DFT results

## a-Si₂N₂O, reaction Si-O + HF → Si-F + H-O of one molecule with one Si-O bond, at one 1.63 Å bond picked for a low transition state, with the attacked Si bonded to 3 O and 1 N, and the leaving O to 2 Si at an angle of 120° to the bond
r2SCAN on r2SCAN+rVV10 geometries results
remark: the same calculation in r2SCAN+rVV10 missed its lab check on reaction energies; a learned potential made the glass; the attacked bond doesn't fully break
energy of reaction from the separated gas molecule and glass, negative when energetically favored: -0.91 eV

## titanium nitride (Fm3̄m), in hydrostatic tension
r²SCAN results
remark: run without spin, though a magnetic state lies lower at the highest stress; past the first instability in r2SCAN
lowest vibrational frequency of a small supercell at 6% average linear strain (rigid translations removed, imaginary shown as negative): -2.12 THz
lowest vibrational frequency of a small supercell at 8% average linear strain (rigid translations removed, imaginary shown as negative): -3.25 THz
lowest vibrational frequency of a small supercell at 14% average linear strain (rigid translations removed, imaginary shown as negative): -7.30 THz

## ordered inverse spinel zinc orthostannate (P4₁22), Bi_Zn defect, on the 4c site with 4 O neighbours at a mean 1.99 Å
DD-RSH-CAM + a hydrogenic model with r2SCAN's band mass results
remark: spin-orbit coupling matters here, and is left out; the host's gap may be too wide
transition level ε(+1/0) measured from the VBM: 4.75 eV
transition level ε(+1/0) measured down from the CBM: 0.03 eV

## bare Ru(0001), reaction Ru(chd)(CO)3 → Ru(chd)(CO)3* (between the inhibitors; Ru(chd)(CO)3 = tricarbonyl(1,3-cyclohexadiene)ruthenium) at a full inhibitor layer of butanal (bound by butanal → C4H7O* + ½ H2; 3.8 per nm²), less one molecule per cell,, 1.57 nm² cell
optB88-vdW//r2SCAN+rVV10 results
remark: not checked against measurements; the inhibitors move aside, over an unknown barrier
energy change of reaction from isolated reactants to adsorbed products: -2.58 eV

## quartz (silica) (P3₂21), B_Si-Cuᵢ, charge +1, spin 1/2, about C1 symmetry, nucleus: Si with 4 O at 1.60 to 1.66 Å, 3.4 Å from the atom with the most spin
HSE06 results
remark: the isotropic part lacks core polarization
isotropic part of the ²⁹Si hyperfine tensor: -5.54 MHz
anisotropic ²⁹Si hyperfine constant b (A∥ = a + 2b): -0.94 MHz

## bare W(110) versus amorphous Si₃N₄ with 4.3 NH₂ and 4.3 NH per nm², initial uptake of bis(ethylbenzene)molybdenum after the inhibitor acetic acid (100 Pa; a full layer wherever it stays), precursor at 10 Pa
transition-state theory on optB88-vdW//r2SCAN+rVV10 (no better than guessing on published processes) results
remark: r2SCAN+rVV10 missed its lab check on sticking probabilities; first steps on ideal surfaces, not a film's selectivity; one patch of a glass that a learned potential made; the slab has a lower form; this approach missed its lab check on selectivity; uptake on Si3N4 is rough; uptake on W(110) is rough
log10(R_W(110)/R_Si₃N₄) for uptake at 150 °C: 4.1
log10(R_W(110)/R_Si₃N₄) for uptake at 250 °C: 3.3
log10(R_W(110)/R_Si₃N₄) for uptake at 350 °C: 2.8

## complex of a Ga vacancy and 3 added H near the a-Al₂O₃/a-InGaZnO₄ interface, 0.4 Å into the amorphous InGaZnO4 from interface 1
r²SCAN results
remark: one site in one model; not checked against measurements
total binding energy with respect to 3 isolated H atoms (positive = stable), Fermi level at the a-InGaZnO₄ conduction band edge: 11.86 eV

## reduced-density amorphous InGaZnO₄ (ρ = 4.75 g cm⁻³), Ga atom (bonded to 4 O; 3.58 Å from the defect) at interstitial H (charge +1; as a hydroxyl; nearest metals In at 2.5 Å, In at 2.6 Å, In at 2.7 Å, Zn at 2.9 Å and Ga at 3.2 Å)
LAK on r2SCAN geometries results
remark: such values missed their lab check; a learned potential made the glass
C_Q(⁷¹Ga): -9.3 MHz

## amorphous In-Ga-Zn oxide (In:Ga:Zn = 5:1:3), O atom (bonded to 1 In and 2 Zn at 1.99 to 2.04 Å), defect-free, quenched sample 2
LAK on r2SCAN geometries results
remark: such values missed their lab check; a learned potential made the glass
nuclear quadrupole coupling constant C_Q of ¹⁷O: -4.60 MHz

## B on Si's site near the interface of SiO2 on Si(001), 3.7 Å into the Si from interface 1
r²SCAN results
remark: one site in one model; shallow levels aren't counted
charge state of lowest formation energy over the whole Si band gap: -1 e

## CH₃NH₂(ads) → CH₂NH₂(ads) + H(ads) on Si-terminated PtSi(011) (axes b < a < c)
rev-vdW-DF2 results
remark: the barrier may be too low, as DFT didn't follow the whole path; a much lower path may exist
TS C···H distance (bond cleavage): 2.09 Å
ν_imag of the transition state (magnitude, slab frozen): 37 cm-1
net adsorbate charge at the transition state from Bader analysis: -0.04 e
ΔE_ZPE‡ for the forward reaction: -0.19 eV

## gas-phase reaction Al(CH3)3 + Si(OH)3(Si(OH)3) → Al(Si(OH)3)(CH3)2 + Si(OH)3(CH3), second reactant: a molecular model of an oxygen vacancy, which is an Si-Si bond; surface modeled: silica
ωB97M-V//ωB97X-D3(BJ) results
remark: another of the model's groups binds in the highest saddle, which may lie too low
Eckart tunneling correction factor for the highest transition state at 100 °C: 1
Eckart tunneling correction factor for the highest transition state at 200 °C: 1
Eckart tunneling correction factor for the highest transition state at 300 °C: 1
Eckart tunneling correction factor for the highest transition state at 400 °C: 1

## gaseous GeMe2Cl, name: chlorodimethylgermanium
PBE0-D3(BJ)//ωB97X-D3(BJ) results
remark: not checked against measurements
VIE: 7.99 eV
adiabatic ionization energy: 6.92 eV
E(neutral) − E(anion) with both at the neutral equilibrium geometry: 1.10 eV
adiabatic EA: 1.91 eV
VDE of the anion: 2.50 eV

## gas-phase dissociative electron attachment e⁻ + SbHMe → SbMe⁻ + H
PBE0-D3(BJ)//ωB97X-D3(BJ) results
remark: not checked against measurements
thermochemical threshold at 0 K: 1.59 eV

## Cl/InP(110) with 8.2 Cl atoms nm⁻² adsorbed on the originally clean surface, removal of one surface atom as InCl(g), 1.47 nm² cell
RPBE//r2SCAN+rVV10 results
remark: not checked against measurements; a rebuilt layer, which a real surface needn't reach; an upper bound
ΔE_rem (minimum over sites found, any ligands supplied by the surface): 0.51 eV

## bare W(110) slab, reaction MoCl5 → MoCl4* + Cl* at a full inhibitor layer of 1-hexene (bound by BuCHCH2 → C6H11* + ½ H2; 3.4 per nm²), 1.48 nm² cell, gas at 10 Pa
transition-state theory on r2SCAN+rVV10 results
remark: not checked against measurements; from a constrained structure, not a true saddle; other bonds change too; the adsorbed precursor is ionized, so this holds only at about one per cell; the inhibitors move aside, over an unknown barrier; the rate leaves out the wait in a deeper state, so may be far too fast; the top may be a constrained point on the way into the layer; with estimated vibrations
log₁₀ of the net reaction rate per surface site (s⁻¹) at 250 °C, side reactions ignored: 4.1
log₁₀ of the net reaction rate per surface site (s⁻¹) at 400 °C, side reactions ignored: 4.1
log₁₀ of the net reaction rate per surface site (s⁻¹) at 550 °C, side reactions ignored: 4.0

## S substituting for Si at the (011) twin boundary in MnP-type NiSi, 3.01 solute atoms per nm²
r²SCAN results
d_min(S-Ni): 2.21 Å
d_min(S-Si): 2.63 Å
Bader partial charge on the S solute: -0.67 e
solute-induced expansion normal to the boundary (relative to the clean boundary): 0.09 Å

## gas-phase electron-impact dissociative ionization MoO₂HCl + e⁻ → MoO₂H⁺ (rearranged) + Cl + 2e⁻
ωB97M-V//ωB97X-D3(BJ) results
remark: not checked against measurements; unsure, as CCSD(T) disagrees
thermochemical threshold at 0 K: 12.22 eV

## CH₂CHCHCH₂O* → CH₂CHCHCHO* + H* on Ir(211)
non-spin-polarized r2SCAN+rVV10//rev-vdW-DF2 in VASP results
remark: the same calculation in rev-vdW-DF2 missed its lab check; these minima needn't be the lowest
intrinsic forward barrier from the minimum immediately before the transition state: 0.551 eV
reverse barrier from the local minimum just after the transition state: 0.663 eV

## amorphous In-Ga-Zn oxide (In:Ga:Zn = 1:1:4), In atom (bonded to 5 O at 2.08 to 2.37 Å), defect-free, quenched sample 4
HSE06 on r2SCAN geometries results
remark: such values missed their lab check, which had only other elements; a learned potential made the glass
¹¹⁵In quadrupolar coupling constant C_Q: -249 MHz

## gas-phase reaction As(SiMe3)Cl2 → AsCl2 + SiMe3
CCSD(T)//PBE0-D3(BJ) results
bond-breaking enthalpy at 298 K: 267.9 kJ/mol

## extra Al atom in OSG (SiCOH) in which one quarter of the bridges are CH₂, charge +1, mean over cells' lowest sites
r²SCAN results
remark: the glass is a bond-switching model
Al Bader charge: 2.43 e
spin moment of the whole cell (N↑ − N↓): 0 Bohr magnetons

## gas-phase dipolar dissociation e⁻ + BCl(PH₃) → BCl⁻ + PH₃⁺ + e⁻
ωB97M-V//ωB97X-D3(BJ) results
remark: not checked against measurements; a ground state's spin is unsure; the neutral has a lower form
thermochemical threshold at 0 K: 9.99 eV

## EI fragmentation CF₃CF₂CH₃ + e⁻ → [CF₃]⁺ + CH₃CF₂ + 2e⁻ (gas phase), parent molecule: 1,1,1,2,2-pentafluoropropane
r2SCAN-D4//ωB97X-D3(BJ) results
thermochemical threshold at 0 K: 12.85 eV

## wet chemical oxidation of the Si-Ge bond in SiGe (cluster model SiH₂F-GeH₃) by aqueous H₂O₂, 3 further explicit waters, etchant at 1 mol/L, multistep oxidation
B3LYP-D4/C-PCM results
remark: this method missed its lab check; ωB97M-V's barriers for Ge and SiGe are far above those from measured etch rates
Gibbs free energy increase at 25 °C between the two points that define the ωB97M-V barrier: 72.7 kJ/mol

## aqueous equilibrium [WO3(OH)]⁻ + C6H6O2 ⇌ [WO2(C6H4O2)(OH)(H2O)]⁻, ligand, in any protonation state: catecholate
LC-ωPBE-D3(BJ)/SMD//B3LYP-D4 with no outer waters results
remark: not checked against measurements, and ωB97M-V/SMD's mean absolute error on binding constants is 8.1 log units
decimal logarithm of the equilibrium constant K at 25 °C: 3.9

## OCCHCO adsorbed on the Co(0001) surface
rev-vdW-DF2 results
q_ads (Bader): -1.20 e
work function change upon adsorption at one adsorbate per 0.85 nm²: 0.07 eV
highest-frequency harmonic mode of the adsorbate: 3030 cm-1

## fluorinated α-Al2O3(0001), with 15.3 F per nm², reaction Al(hfac)* + F* + Hhfac(g) → Al(hfac)2* + HF(g) at a top Al atom (originally bonded to 3 O and 3 F), 1.37 nm² cell
r2SCAN+rVV10 results
remark: not checked against measurements; a state may be metastable
energy of reaction for ligand uptake: 0.23 eV

## beta-Si3N4 (P63/m), O on N's site, on the 2c site with 3 Si neighbours at a mean 1.73 Å
r2SCAN with HSE06 band edges results
remark: this method missed its lab check
max. stable charge state q: 1 e
lower limit of the stable charge states: -1 e

## wurtzite GaN with Ca on 12.5% of the cation sites and Si on 12.5% of the cation sites, stress-free, one quasi-random Ga36Ca6Si6N48 cell
LDA results
remark: not checked against measurements
kt²: 2.6 %

## F_O in amorphous In-Ga oxide (In:Ga = 2:1), at an O site originally bonded to Ga at 1.86 Å, Ga at 1.94 Å, In at 2.26 Å, Fermi level at the conduction band minimum, against ½F2 and ½O2
HISS results
remark: a learned potential made the glass; not checked against measurements; one site in one model
formation energy in charge state +1: -0.48 eV

## V adatom on free-standing N-doped monovacancy graphene, with the 3 atoms around the C vacancy replaced by N
HSE06+rVV10 on r2SCAN+rVV10 geometries results
remark: the same calculation in r2SCAN+rVV10 missed its lab check
Eb at the lowest-energy site, relative to the free atom (positive = bound): 5.84 eV
transition-state energy relative to the isolated atom, for passage through the sheet: -2.96 eV
energy change from an adatom on the pristine sheet to the most stable site: -5.08 eV
ΔETS for passing through the sheet (ref. adatom on pristine sheet): -2.20 eV